* W2Mo(100) surface in Cmmm, 9.0 Å slab: r2SCAN work function 4.8 eV
* TaNbC(11-20) surface in P3m1, 7.8 Å slab: PBEsol work function 3.6 eV
* γ-AgI, substitutional Co impurity at the Ag site (CoAg), site fraction 1/16: PBE (remark: doubtful: the moment doesn't fit the electron count, so bands are partly filled on this k-mesh) net spin moment of the cell 2.25 μB, largest spin moment on one atom 1.955 μB
* B20 MnSi: RPBE net moment 0.5 μB/atom; vs measured: saturation moment per atom = 0.2 μB (magnetization measurement)